Calculated properties

Within r2SCAN+rVV10, Sb6/4H-SiC(0001):H (one H on each top-layer Si) (before reaction with the surface) (remark: this method missed its lab check; the flat form isn't level) is found to have an E_upright/heaped − E_flat of -1.93 eV.

Re_5 cluster on the clean GaN(10-10) surface (before reaction with the surface) was studied in r2SCAN+rVV10 (remark: this method missed its lab check; a larger cell may hold a lower, longer shape), where its E_upright/heaped − E_flat equals 0.45 eV.

a supported Ag_3 cluster on a single layer of MoSe2 (before reaction with the surface) was studied in r2SCAN+rVV10 (remark: this method missed its lab check; the program warned about an electronic state), where its E_upright/heaped − E_flat equals -0.21 eV.

In_5 cluster on the clean TiC(100) surface (before reaction with the surface) was studied in r2SCAN+rVV10 (remark: this method missed its lab check; a larger cell may hold a lower, longer shape), where its E_upright/heaped − E_flat equals 0.48 eV.

a 5-atom Ag cluster on bare CoSi2(111), ending in a Si-Co-Si trilayer (unreacted with the surface) was studied in RPBE (remark: the same calculation in r2SCAN+rVV10 missed its lab check), where its E_upright/heaped − E_flat equals 0.01 eV.

the Mg_6 cluster on α-cristobalite SiO2(101) (2.4 OSiMe3/nm², 2.4 OH/nm²) (before reaction with the surface) was studied in DFT-PBEsol (remark: the same calculation in r2SCAN+rVV10 missed its lab check; may include a change of the surface itself; an atom lies within the surface; rests on an intact structure that is metastable against reacting with the surface; the flat form isn't level), where its E_upright/heaped − E_flat equals -0.87 eV.

Bi_6 on clean Ge(100)-p(2×2) with buckled dimers (before reaction with the surface) was studied in DFT-PBEsol (remark: the same calculation in r2SCAN+rVV10 missed its lab check; may include a change of the surface itself), where its E_upright/heaped − E_flat equals 0.43 eV.

a 4-atom Re cluster on bare rutile TiO2(110) (unreacted with the surface) was studied in HSE06+D3(BJ)//r2SCAN+rVV10 (remark: the same calculation in r2SCAN+rVV10 missed its lab check; rests on an intact structure that is metastable against reacting with the surface; the program warned about an electronic state; depends on the slab's thickness), where its E_upright/heaped − E_flat equals 0.14 eV.

Ni_2 on TiN(111):F, with F in all sites of the next N layer (before reaction with the surface) was studied in RPBE (remark: the same calculation in r2SCAN+rVV10 missed its lab check; rests on an intact structure that is metastable against reacting with the surface; the flat form may be barely stable, or a saddle; an idealized termination), where its E_upright/heaped − E_flat equals -0.10 eV.

Within DFT-PBEsol, a 2-atom Pt cluster on bare RuO2(110) (unreacted with the surface) (remark: the same calculation in r2SCAN+rVV10 missed its lab check; includes a change of the slab's own moment; the slab's magnetism may be an artefact; the heaped form may be barely stable, or a saddle) is found to have an E_upright/heaped − E_flat of 2.07 eV.

a 5-atom Bi cluster on bare β-Si3N4(0001) (before reaction with the surface) was studied in rev-vdW-DF2 (remark: the same calculation in r2SCAN+rVV10 missed its lab check; the surface is metastable, as it has a lower form), where its E_upright/heaped − E_flat equals 0.48 eV.

Within DFT-PBEsol, a 5-atom Rh cluster on bare IrO2(110) (unreacted with the surface) (remark: the same calculation in r2SCAN+rVV10 missed its lab check; the thin slab distorts) is found to have an E_upright/heaped − E_flat of -0.87 eV.

a supported Zn_6 cluster on a single layer of MoTe2 (before reaction with the surface) was studied in rev-vdW-DF2 (remark: the same calculation in r2SCAN+rVV10 missed its lab check; a larger cell may hold a lower, longer shape), where its E_upright/heaped − E_flat equals -0.10 eV.

a 6-atom Sn cluster on Ru(0001), with a full layer of H in fcc hollows (unreacted with the surface) was studied in DFT-PBEsol (remark: the same calculation in r2SCAN+rVV10 missed its lab check; a larger cell may hold a lower, longer shape; rests on an intact structure that is metastable against reacting with the surface), where its E_upright/heaped − E_flat equals 0.77 eV.

Sn_2 cluster on the clean GaAs(110) surface (before reaction with the surface) was studied in HSE06+D3(BJ)//r2SCAN+rVV10 (remark: the same calculation in r2SCAN+rVV10 missed its lab check), where its E_upright/heaped − E_flat equals 1.55 eV.

Within DFT-PBEsol, the Sb_6 cluster on a 1T-HfS2 monolayer (before reaction with the surface) (remark: the same calculation in r2SCAN+rVV10 missed its lab check; the flat form isn't level) is found to have an E_upright/heaped − E_flat of -1.44 eV.

W_5 on OH-covered monoclinic HfO2(-111) (terminal OH: 2.3 nm⁻², bridging OH: 2.3 nm⁻²) (before reaction with the surface) was studied in rev-vdW-DF2 (remark: the same calculation in r2SCAN+rVV10 missed its lab check; rests on an intact structure that is metastable against reacting with the surface; the flat form isn't level), where its E_upright/heaped − E_flat equals -2.48 eV.

Al_4/θ-TaN(0001):NH (1 ML, on the next N sites) (before reaction with the surface) was studied in RPBE (remark: the same calculation in r2SCAN+rVV10 missed its lab check; rests on an intact structure that is metastable against reacting with the surface; an idealized termination), where its E_upright/heaped − E_flat equals -1.15 eV.

Within rev-vdW-DF2, Mo_2/m-WO3(001) (clean surface) (before reaction with the surface) (remark: the same calculation in r2SCAN+rVV10 missed its lab check; may include a change of the surface itself; an atom lies within the surface) is found to have an E_upright/heaped − E_flat of 0.72 eV.

Within r2SCAN+rVV10, Re cluster with 5 atoms on Ag(111) (before reaction with the surface) (remark: this method missed its lab check; rests on an intact structure that is metastable against reacting with the surface; the flat form isn't level) is found to have an E_upright/heaped − E_flat of -1.21 eV.

Within DFT-PBEsol, a 6-atom Re cluster on Ti(0001) (unreacted with the surface) (remark: the same calculation in r2SCAN+rVV10 missed its lab check; a larger cell may hold a lower, longer shape; the program warned about an electronic state; the slab's magnetism may be an artefact) is found to have an E_upright/heaped − E_flat of 1.16 eV.